Calculated properties

compound, symmetry, system, theory, cross-section at the first peak of the O K edge by the Bethe-Salpeter equation [Mb]
K8Hf4(O2)F22, P-1, element: O, the Bethe-Salpeter equation for an X-ray absorption spectrum (on r²SCAN's bands), 6.01
NbNOF6, R3, -, the Bethe-Salpeter equation for an X-ray absorption spectrum (on r²SCAN's bands), 10.48